Relaxed structures from a DFT study of a neutral Si atom on As's site in clean GaAs(110)

They can include metastable forms and reference structures, such as a clean host or a free molecule. Learned potentials proposed many of the starting structures, and made any amorphous part.

A slab (As53Ga54H12Si, net moment 1 μB), relaxed in r2SCAN+rVV10 with the first 24 atoms held:
120
Lattice="11.9806 0 0 0 11.2954 0 0 0 30" pbc="T T F"
H 0 0.529 6.033
H 3.994 0.529 6.033
H 7.987 0.529 6.033
H 1.997 3.73 6
H 5.99 3.73 6
H 9.984 3.73 6
H 0 6.176 6.033
H 3.994 6.176 6.033
H 7.987 6.176 6.033
H 1.997 9.378 6
H 5.99 9.378 6
H 9.984 9.378 6
As 0 1.412 7.282
As 3.994 1.412 7.282
As 7.987 1.412 7.282
Ga 1.997 2.824 7.282
Ga 5.99 2.824 7.282
Ga 9.984 2.824 7.282
As 0 7.06 7.282
As 3.994 7.06 7.282
As 7.987 7.06 7.282
Ga 1.997 8.472 7.282
Ga 5.99 8.472 7.282
Ga 9.984 8.472 7.282
Ga 0 5.566 9.232
Ga 3.994 5.567 9.232
Ga 7.987 5.566 9.232
Ga 0 11.214 9.232
Ga 3.994 11.214 9.231
Ga 7.987 11.215 9.232
As 1.997 4.155 9.3
As 5.99 4.155 9.3
As 9.984 4.155 9.3
As 1.997 9.803 9.3
As 5.99 9.803 9.3
As 9.984 9.804 9.299
As 0 1.327 11.244
As 3.994 1.327 11.241
As 7.987 1.327 11.244
As 0 6.975 11.242
As 3.994 6.975 11.244
As 7.987 6.975 11.242
Ga 1.997 2.739 11.281
Ga 5.99 2.739 11.281
Ga 9.984 2.738 11.28
Ga 1.997 8.386 11.28
Ga 5.991 8.386 11.281
Ga 9.984 8.387 11.28
Ga 0 5.566 13.248
Ga 7.988 5.566 13.248
Ga 3.994 11.214 13.246
As 1.997 4.155 13.266
As 5.99 4.155 13.266
As 9.984 4.154 13.266
Ga 3.994 5.567 13.25
As 1.997 9.801 13.266
As 5.99 9.801 13.266
As 9.984 9.802 13.265
Ga 0.001 11.214 13.251
Ga 7.986 11.214 13.251
As 3.994 1.329 15.248
As 0.002 1.328 15.255
As 7.985 1.328 15.255
Ga 1.998 2.741 15.255
Ga 5.989 2.741 15.255
Ga 9.984 2.737 15.254
As 0 6.975 15.252
As 3.994 6.975 15.256
As 7.987 6.974 15.252
Ga 1.997 8.387 15.257
Ga 5.99 8.387 15.257
Ga 9.984 8.387 15.254
As 1.998 4.156 17.247
As 5.989 4.156 17.246
As 9.984 4.156 17.241
As 2 9.804 17.244
As 5.988 9.804 17.244
As 9.984 9.814 17.235
Ga 0 5.568 17.26
Ga 3.994 5.571 17.267
Ga 7.987 5.568 17.26
Ga 0.004 11.219 17.265
Ga 3.994 11.222 17.256
Ga 7.983 11.219 17.265
Ga 2.001 2.736 19.229
Ga 5.986 2.736 19.229
Ga 9.984 2.739 19.224
Ga 1.999 8.387 19.23
Ga 5.988 8.387 19.23
Ga 9.984 8.402 19.217
As 0.001 1.318 19.278
As 3.994 1.312 19.272
As 7.986 1.318 19.278
As 3.994 6.957 19.285
As 7.993 6.976 19.261
As 11.975 6.976 19.261
As 1.977 4.176 21.227
As 6.01 4.176 21.226
As 9.984 4.181 21.22
As 2 9.82 21.232
As 5.987 9.82 21.232
As 9.984 9.823 21.228
Ga 3.994 5.575 21.349
Ga 7.993 5.611 21.317
Ga 11.975 5.611 21.317
Ga 0.002 11.241 21.339
Ga 7.984 11.242 21.339
Ga 3.993 11.251 21.356
Ga 9.984 2.356 22.793
Ga 1.995 7.985 22.798
Ga 5.992 7.985 22.798
Ga 9.984 7.992 22.801
Ga 1.89 2.394 22.863
Ga 6.097 2.395 22.863
Si 3.994 1.405 23.29
As 8.033 1.149 23.505
As 11.934 1.148 23.505
As 3.994 6.806 23.488
As 7.99 6.804 23.479
As 11.978 6.803 23.479

A slab (As53Ga54H12Si, net moment 1 μB), relaxed in r2SCAN+rVV10 with the first 24 atoms held:
120
Lattice="11.9806 0 0 0 11.2954 0 0 0 30" pbc="T T F"
H 0 0.529 6.033
H 3.994 0.529 6.033
H 7.987 0.529 6.033
H 1.997 3.73 6
H 5.99 3.73 6
H 9.984 3.73 6
H 0 6.176 6.033
H 3.994 6.176 6.033
H 7.987 6.176 6.033
H 1.997 9.378 6
H 5.99 9.378 6
H 9.984 9.378 6
As 0 1.412 7.282
As 3.994 1.412 7.282
As 7.987 1.412 7.282
Ga 1.997 2.824 7.282
Ga 5.99 2.824 7.282
Ga 9.984 2.824 7.282
As 0 7.06 7.282
As 3.994 7.06 7.282
As 7.987 7.06 7.282
Ga 1.997 8.472 7.282
Ga 5.99 8.472 7.282
Ga 9.984 8.472 7.282
Ga 0 5.566 9.232
Ga 3.994 5.566 9.233
Ga 7.987 5.566 9.233
Ga 0 11.214 9.232
Ga 3.994 11.214 9.232
Ga 7.987 11.214 9.232
As 1.997 4.154 9.3
As 5.99 4.155 9.299
As 9.984 4.154 9.3
As 1.997 9.802 9.299
As 5.99 9.802 9.299
As 9.984 9.802 9.299
As 0 1.326 11.243
As 3.994 1.326 11.242
As 7.987 1.326 11.242
As 0 6.973 11.242
As 3.994 6.973 11.244
As 7.987 6.973 11.245
Ga 1.998 2.738 11.282
Ga 5.99 2.739 11.282
Ga 9.983 2.738 11.282
Ga 1.997 8.386 11.28
Ga 5.99 8.386 11.282
Ga 9.984 8.386 11.28
Ga 0 5.565 13.249
As 1.998 4.154 13.265
As 5.99 4.154 13.266
As 9.983 4.154 13.265
Ga 3.995 5.567 13.255
Ga 7.986 5.567 13.255
As 1.997 9.801 13.263
As 5.99 9.801 13.265
As 9.983 9.801 13.263
Ga 0 11.215 13.252
Ga 3.994 11.215 13.25
Ga 7.987 11.215 13.251
As 0 1.332 15.251
As 3.995 1.328 15.25
As 7.986 1.328 15.25
Ga 2 2.744 15.261
Ga 5.99 2.746 15.266
Ga 9.981 2.744 15.261
As 0 6.972 15.25
As 3.995 6.973 15.259
As 7.987 6.973 15.259
Ga 1.996 8.386 15.254
Ga 5.991 8.387 15.259
Ga 9.985 8.386 15.254
As 2.001 4.165 17.244
As 9.98 4.165 17.244
As 1.994 9.808 17.232
As 5.991 9.804 17.241
As 9.987 9.808 17.232
As 5.991 4.151 17.254
Ga 0 5.573 17.267
Ga 4.003 5.577 17.285
Ga 7.978 5.577 17.285
Ga 0 11.228 17.265
Ga 3.993 11.22 17.264
Ga 7.988 11.22 17.263
Ga 2.008 2.751 19.236
Ga 9.973 2.751 19.236
Ga 1.999 8.395 19.22
Ga 5.991 8.385 19.232
Ga 9.982 8.395 19.22
As 0 1.335 19.267
As 4.006 1.332 19.251
As 7.975 1.332 19.251
Ga 5.99 2.797 19.314
As 0 6.971 19.272
As 3.989 6.967 19.295
As 7.993 6.968 19.295
As 2.005 4.199 21.227
Si 5.991 4.222 21.235
As 9.977 4.2 21.226
As 1.997 9.832 21.211
As 5.99 9.831 21.221
As 9.983 9.833 21.211
Ga 0.001 5.598 21.341
Ga 0 11.25 21.323
Ga 3.994 11.259 21.315
Ga 7.986 11.26 21.314
Ga 4.038 5.576 21.382
Ga 7.944 5.576 21.382
Ga 1.986 2.354 22.785
Ga 5.987 2.421 22.774
Ga 9.995 2.355 22.784
Ga 2.002 8.015 22.802
Ga 5.991 8.011 22.816
Ga 9.978 8.015 22.802
As 3.999 1.192 23.443
As 7.98 1.197 23.439
As 0 1.163 23.473
As 0 6.832 23.469
As 3.983 6.856 23.508
As 7.998 6.856 23.509

A slab (As53Ga54H12Si, net moment 0.8 μB), relaxed in r2SCAN+rVV10 with the first 24 atoms held:
120
Lattice="11.9806 0 0 0 11.2954 0 0 0 30" pbc="T T F"
H 0 0.529 6.033
H 3.994 0.529 6.033
H 7.987 0.529 6.033
H 1.997 3.73 6
H 5.99 3.73 6
H 9.984 3.73 6
H 0 6.176 6.033
H 3.994 6.176 6.033
H 7.987 6.176 6.033
H 1.997 9.378 6
H 5.99 9.378 6
H 9.984 9.378 6
As 0 1.412 7.282
As 3.994 1.412 7.282
As 7.987 1.412 7.282
Ga 1.997 2.824 7.282
Ga 5.99 2.824 7.282
Ga 9.984 2.824 7.282
As 0 7.06 7.282
As 3.994 7.06 7.282
As 7.987 7.06 7.282
Ga 1.997 8.472 7.282
Ga 5.99 8.472 7.282
Ga 9.984 8.472 7.282
Ga 0 5.567 9.232
Ga 3.994 5.567 9.233
Ga 7.987 5.567 9.233
Ga 0.001 11.214 9.233
Ga 3.994 11.215 9.231
Ga 7.987 11.214 9.233
As 1.997 4.155 9.3
As 5.991 4.155 9.299
As 9.984 4.154 9.299
As 1.997 9.802 9.299
As 5.99 9.802 9.299
As 9.984 9.802 9.299
As 0.001 1.326 11.243
As 3.994 1.326 11.239
As 7.986 1.326 11.243
As 0 6.974 11.243
As 3.994 6.975 11.243
As 7.987 6.974 11.243
Ga 1.998 2.74 11.283
Ga 5.989 2.74 11.283
Ga 9.984 2.738 11.281
Ga 1.996 8.388 11.282
Ga 5.991 8.388 11.282
Ga 9.984 8.388 11.283
As 1.998 4.153 13.267
As 5.99 4.154 13.267
As 9.984 4.151 13.264
Ga -0.001 5.565 13.251
Ga 3.994 5.569 13.253
Ga 7.988 5.565 13.251
As 1.998 9.803 13.264
As 5.989 9.803 13.264
As 9.984 9.806 13.264
Ga 0.003 11.219 13.255
Ga 3.993 11.221 13.253
Ga 7.985 11.219 13.255
As 7.99 6.976 15.249
As 11.978 6.976 15.249
As 0.004 1.332 15.256
As 3.994 1.317 15.256
As 7.984 1.332 15.256
Ga 2.007 2.745 15.268
Ga 5.98 2.744 15.268
Ga 9.984 2.741 15.26
As 3.994 6.978 15.253
Ga 1.994 8.39 15.259
Ga 5.994 8.39 15.26
Ga 9.984 8.395 15.258
As 9.984 4.167 17.241
As 2.008 9.815 17.228
As 5.979 9.815 17.228
As 9.984 9.817 17.237
As 1.993 4.162 17.253
As 5.994 4.161 17.253
Ga 0.003 5.579 17.267
Ga 3.994 5.572 17.267
Ga 7.984 5.579 17.267
Ga 0.009 11.225 17.274
Ga 7.978 11.225 17.274
Ga 3.994 11.27 17.332
Ga 2.052 2.716 19.238
Ga 5.936 2.716 19.238
Ga 9.984 2.749 19.228
Ga 2.001 8.415 19.226
Ga 5.987 8.415 19.226
Ga 9.984 8.402 19.224
As 0.004 1.346 19.266
Si 3.994 1.334 19.273
As 7.983 1.346 19.266
As 0.004 6.981 19.271
As 3.994 6.98 19.268
As 7.984 6.981 19.271
As 1.988 4.197 21.215
As 5.999 4.197 21.215
As 9.984 4.193 21.224
As 9.984 9.845 21.214
As 2.013 9.85 21.224
As 5.974 9.851 21.224
Ga 3.994 0.033 21.297
Ga -0.001 5.617 21.344
Ga 3.994 5.606 21.336
Ga 7.988 5.617 21.344
Ga 0.007 11.26 21.32
Ga 7.98 11.26 21.32
Ga 2.002 2.374 22.801
Ga 5.985 2.374 22.801
Ga 9.984 2.356 22.796
Ga 1.995 8.021 22.794
Ga 5.992 8.021 22.794
Ga 9.984 8.027 22.799
As 0.004 1.179 23.469
As 3.994 1.193 23.495
As 7.984 1.179 23.469
As 3.994 6.842 23.473
As 7.992 6.846 23.482
As 11.976 6.846 23.482

A slab (As53Ga54H12Si, net moment 0.7 μB), relaxed in r2SCAN+rVV10 with the first 24 atoms held:
120
Lattice="11.9806 0 0 0 11.2954 0 0 0 30" pbc="T T F"
H 0 0.529 6.033
H 3.994 0.529 6.033
H 7.987 0.529 6.033
H 1.997 3.73 6
H 5.99 3.73 6
H 9.984 3.73 6
H 0 6.176 6.033
H 3.994 6.176 6.033
H 7.987 6.176 6.033
H 1.997 9.378 6
H 5.99 9.378 6
H 9.984 9.378 6
As 0 1.412 7.282
As 3.994 1.412 7.282
As 7.987 1.412 7.282
Ga 1.997 2.824 7.282
Ga 5.99 2.824 7.282
Ga 9.984 2.824 7.282
As 0 7.06 7.282
As 3.994 7.06 7.282
As 7.987 7.06 7.282
Ga 1.997 8.472 7.282
Ga 5.99 8.472 7.282
Ga 9.984 8.472 7.282
Ga 0 5.565 9.231
Ga 3.994 5.568 9.234
Ga 7.986 5.568 9.234
Ga 0 11.215 9.234
Ga 3.993 11.216 9.233
Ga 7.988 11.216 9.233
As 1.998 4.154 9.299
As 5.99 4.154 9.296
As 9.983 4.154 9.299
As 1.997 9.802 9.299
As 5.99 9.803 9.299
As 9.984 9.802 9.299
As 0 1.33 11.242
As 3.995 1.327 11.242
As 7.986 1.327 11.242
As 0 6.97 11.242
As 3.994 6.973 11.245
As 7.987 6.973 11.245
Ga 1.999 2.743 11.286
Ga 5.99 2.745 11.281
Ga 9.981 2.743 11.286
Ga 1.996 8.384 11.28
Ga 5.99 8.388 11.283
Ga 9.985 8.384 11.28
As 5.99 4.141 13.266
As 2.001 4.158 13.269
As 9.98 4.158 13.269
Ga 0 5.566 13.253
Ga 4.004 5.571 13.26
Ga 7.976 5.57 13.261
As 1.994 9.802 13.26
As 5.99 9.803 13.265
As 9.987 9.802 13.26
Ga 0 11.221 13.251
Ga 3.99 11.216 13.252
Ga 7.99 11.216 13.252
As 0 1.337 15.25
As 4.005 1.334 15.239
As 7.975 1.334 15.239
Ga 2.006 2.744 15.265
Ga 9.974 2.744 15.265
Ga 5.989 2.789 15.32
As 0 6.981 15.252
As 3.99 6.976 15.265
As 7.991 6.976 15.265
Ga 2 8.392 15.255
Ga 5.991 8.385 15.258
Ga 9.98 8.393 15.255
As 2.003 4.181 17.236
Si 5.99 4.166 17.24
As 9.978 4.181 17.236
As 1.999 9.818 17.237
As 5.99 9.818 17.237
As 9.981 9.819 17.237
Ga 4.051 5.538 17.274
Ga 7.929 5.538 17.274
Ga -0.001 5.572 17.262
Ga 0 11.231 17.262
Ga 3.996 11.242 17.261
Ga 7.984 11.242 17.261
Ga 2.003 2.755 19.214
Ga 5.989 2.803 19.186
Ga 9.977 2.756 19.214
Ga 1.997 8.408 19.228
Ga 5.99 8.399 19.224
Ga 9.983 8.408 19.228
As -0.001 1.335 19.268
As 4.003 1.338 19.273
As 7.976 1.338 19.273
As 0 6.982 19.263
As 3.986 6.984 19.258
As 7.994 6.984 19.259
As 2.001 4.198 21.213
As 5.989 4.199 21.229
As 9.978 4.198 21.213
As 1.991 9.839 21.226
As 5.989 9.844 21.22
As 9.987 9.84 21.226
Ga -0.001 5.614 21.327
Ga 3.997 5.627 21.328
Ga 7.982 5.627 21.328
Ga 3.988 11.262 21.33
Ga 7.989 11.263 21.33
Ga 11.979 11.266 21.334
Ga 1.993 2.374 22.792
Ga 5.988 2.378 22.796
Ga 9.985 2.374 22.792
Ga 1.996 8.011 22.803
Ga 5.989 8.019 22.802
Ga 9.982 8.012 22.804
As 3.991 1.192 23.469
As 7.986 1.194 23.468
As 11.979 1.191 23.478
As 3.993 6.834 23.484
As 7.985 6.835 23.483
As 11.979 6.825 23.476

A slab (As53Ga54H12Si, net moment 0.4 μB), relaxed in r2SCAN+rVV10 with the first 24 atoms held:
120
Lattice="11.9806 0 0 0 11.2954 0 0 0 30" pbc="T T F"
H 0 0.529 6.033
H 3.994 0.529 6.033
H 7.987 0.529 6.033
H 1.997 3.73 6
H 5.99 3.73 6
H 9.984 3.73 6
H 0 6.176 6.033
H 3.994 6.176 6.033
H 7.987 6.176 6.033
H 1.997 9.378 6
H 5.99 9.378 6
H 9.984 9.378 6
As 0 1.412 7.282
As 3.994 1.412 7.282
As 7.987 1.412 7.282
Ga 1.997 2.824 7.282
Ga 5.99 2.824 7.282
Ga 9.984 2.824 7.282
As 0 7.06 7.282
As 3.994 7.06 7.282
As 7.987 7.06 7.282
Ga 1.997 8.472 7.282
Ga 5.99 8.472 7.282
Ga 9.984 8.472 7.282
Ga -0.001 5.566 9.232
Ga 4.003 5.569 9.237
Ga 7.975 5.57 9.237
Ga -0.001 11.22 9.234
Ga 3.99 11.217 9.234
Ga 7.988 11.218 9.234
As 5.99 4.141 9.3
As 2 4.157 9.3
As 9.98 4.157 9.3
As 1.994 9.804 9.297
As 5.99 9.805 9.299
As 9.987 9.805 9.297
As 4.004 1.334 11.231
As 7.973 1.335 11.231
As 11.979 1.337 11.241
As -0.001 6.979 11.243
Ga 2.004 2.744 11.287
Ga 9.971 2.745 11.287
Ga 5.985 2.792 11.34
As 3.989 6.974 11.251
As 7.992 6.976 11.251
Ga 1.998 8.391 11.279
Ga 5.989 8.385 11.278
Ga 9.978 8.393 11.277
Ga 11.976 5.568 13.248
Ga 3.992 11.238 13.246
Ga 7.979 11.239 13.246
Ga 11.976 11.227 13.247
As 2.002 4.177 13.261
Si 5.99 4.163 13.263
As 9.974 4.178 13.26
Ga 4.047 5.537 13.254
Ga 7.922 5.539 13.252
As 1.997 9.813 13.262
As 5.988 9.812 13.261
As 9.979 9.814 13.262
As 11.975 1.347 15.247
Ga 1.998 2.755 15.243
Ga 5.979 2.808 15.208
Ga 9.969 2.756 15.242
As 3.984 6.991 15.239
As 7.99 6.992 15.239
As 11.976 6.993 15.246
As 4 1.346 15.255
As 7.969 1.349 15.253
Ga 1.992 8.407 15.258
Ga 5.986 8.399 15.253
Ga 9.975 8.409 15.258
As 1.995 4.182 17.231
As 5.984 4.17 17.245
As 9.972 4.181 17.231
As 1.987 9.83 17.241
As 5.983 9.83 17.235
As 9.98 9.832 17.241
Ga 3.995 5.599 17.256
Ga 7.97 5.599 17.254
Ga 11.973 5.591 17.257
Ga 3.984 11.244 17.26
Ga 7.979 11.246 17.259
Ga 11.973 11.249 17.262
Ga 1.99 2.775 19.221
Ga 5.981 2.777 19.236
Ga 9.973 2.775 19.22
Ga 1.987 8.416 19.226
Ga 5.981 8.42 19.224
Ga 9.975 8.417 19.226
As 3.986 1.348 19.271
As 7.978 1.348 19.27
As 11.973 1.352 19.27
As 3.985 6.994 19.27
As 7.979 6.994 19.269
As 11.972 6.99 19.267
As 1.989 4.207 21.225
As 5.981 4.209 21.24
As 9.973 4.207 21.225
As 1.986 9.854 21.226
As 5.981 9.856 21.224
As 9.975 9.854 21.225
Ga 3.984 5.631 21.336
Ga 7.977 5.631 21.336
Ga 11.97 5.627 21.333
Ga 3.982 11.276 21.333
Ga 7.978 11.277 21.333
Ga 11.971 11.277 21.332
Ga 1.986 2.38 22.802
Ga 5.979 2.377 22.808
Ga 9.974 2.38 22.803
Ga 1.986 8.028 22.804
Ga 5.98 8.03 22.803
Ga 9.974 8.029 22.804
As 3.981 1.194 23.483
As 7.979 1.194 23.483
As 11.97 1.195 23.481
As 3.983 6.847 23.485
As 7.977 6.848 23.484
As 11.97 6.842 23.481

A slab (As53Ga54H12Si, net moment 0.6 μB), relaxed in r2SCAN+rVV10 with the first 24 atoms held:
120
Lattice="11.9806 0 0 0 11.2954 0 0 0 30" pbc="T T F"
H 0 0.529 6.033
H 3.994 0.529 6.033
H 7.987 0.529 6.033
H 1.997 3.73 6
H 5.99 3.73 6
H 9.984 3.73 6
H 0 6.176 6.033
H 3.994 6.176 6.033
H 7.987 6.176 6.033
H 1.997 9.378 6
H 5.99 9.378 6
H 9.984 9.378 6
As 0 1.412 7.282
As 3.994 1.412 7.282
As 7.987 1.412 7.282
Ga 1.997 2.824 7.282
Ga 5.99 2.824 7.282
Ga 9.984 2.824 7.282
As 0 7.06 7.282
As 3.994 7.06 7.282
As 7.987 7.06 7.282
Ga 1.997 8.472 7.282
Ga 5.99 8.472 7.282
Ga 9.984 8.472 7.282
Ga 0 5.565 9.232
Ga 4.005 5.569 9.237
Ga 7.976 5.569 9.237
Ga 0 11.219 9.234
Ga 3.992 11.217 9.234
Ga 7.989 11.217 9.233
As 5.991 4.14 9.3
As 2.001 4.157 9.3
As 9.98 4.157 9.3
As 1.995 9.804 9.297
As 5.99 9.804 9.299
As 9.986 9.804 9.297
As 0 1.336 11.242
As 4.005 1.333 11.231
As 7.975 1.333 11.231
As 0 6.979 11.243
Ga 2.007 2.743 11.287
Ga 9.974 2.744 11.286
Ga 5.99 2.79 11.341
As 3.989 6.974 11.252
As 7.992 6.974 11.252
Ga 2 8.39 11.278
Ga 5.99 8.383 11.278
Ga 9.981 8.391 11.278
Ga 0 5.567 13.247
Ga 0 11.225 13.246
Ga 3.996 11.236 13.245
Ga 7.984 11.236 13.245
As 2.004 4.176 13.261
Si 5.991 4.162 13.262
As 9.977 4.177 13.261
Ga 4.051 5.535 13.255
Ga 7.929 5.535 13.255
As 2 9.812 13.262
As 5.99 9.811 13.26
As 9.981 9.812 13.262
As 0 1.345 15.248
Ga 2.005 2.753 15.242
Ga 5.99 2.806 15.206
Ga 9.976 2.753 15.242
As 0 6.991 15.246
As 3.987 6.99 15.241
As 7.994 6.99 15.24
As 4.006 1.346 15.253
As 7.975 1.346 15.253
Ga 1.999 8.405 15.257
Ga 5.991 8.396 15.252
Ga 9.982 8.406 15.257
As 2.002 4.179 17.231
As 5.99 4.167 17.244
As 9.979 4.179 17.231
As 1.993 9.828 17.241
As 5.99 9.827 17.235
As 9.987 9.829 17.241
Ga 0 5.588 17.256
Ga 4.003 5.596 17.255
Ga 7.978 5.596 17.255
Ga 0 11.246 17.262
Ga 3.992 11.242 17.259
Ga 7.987 11.242 17.259
Ga 1.999 2.772 19.22
Ga 5.99 2.774 19.235
Ga 9.981 2.772 19.22
Ga 1.996 8.414 19.226
Ga 5.99 8.417 19.224
Ga 9.984 8.414 19.226
As 0 1.349 19.27
As 3.994 1.345 19.27
As 7.986 1.345 19.27
As 0 6.988 19.267
As 3.994 6.991 19.27
As 7.987 6.991 19.27
As 1.998 4.204 21.225
As 5.99 4.205 21.24
As 9.982 4.204 21.225
As 1.995 9.851 21.226
As 5.99 9.852 21.225
As 9.985 9.851 21.226
Ga 0 5.624 21.333
Ga 3.994 5.628 21.336
Ga 7.987 5.628 21.336
Ga 0 11.274 21.332
Ga 3.992 11.273 21.334
Ga 7.988 11.273 21.334
Ga 1.996 2.376 22.801
Ga 5.99 2.375 22.809
Ga 9.984 2.375 22.801
Ga 1.996 8.024 22.803
Ga 5.99 8.025 22.803
Ga 9.984 8.024 22.802
As 0 1.192 23.482
As 3.992 1.19 23.483
As 7.988 1.191 23.483
As 0 6.839 23.481
As 3.993 6.843 23.486
As 7.987 6.843 23.485
